First-principles data

potassium copper hydride K3CuH4 in Pmmn, No. 59 by r²SCAN shifted to the HSE06 gap => onset of direct absorption at 1 per μm 3.51 eV, calculated onset above band gap 0.08 eV, onset of direct absorption at 10 per μm 3.93 eV, direct absorption at 589 nm 0.00 per μm, efficiency of an ideal solar cell 0.5 μm thick by direct absorption 1.2 %
GeO2 in Pbcn by r²SCAN shifted to the HSE06 gap => onset of direct absorption at 1 per μm 4.31 eV, calculated onset above band gap 0.30 eV, onset of direct absorption at 10 per μm 5.84 eV, direct absorption at 589 nm 0.00 per μm, efficiency of an ideal solar cell 0.5 μm thick by direct absorption 0.0 %